1. trigonal Ga6P2AsSb3 (P3m1): DFT-r2SCAN (remark: without LO-TO splitting) top zone-centre optical mode 354 cm⁻¹
2. tetragonal ordered Cd0.8Zn0.2Se (I-4m2): DFT-HSE06 density 5.445 g cm⁻³, average nearest-neighbor distance 2.608 Å, lattice constant a 4.269 Å, lattice constant c 30.45 Å, average of the 4 shortest interatomic distances from the Se site 2.623 Å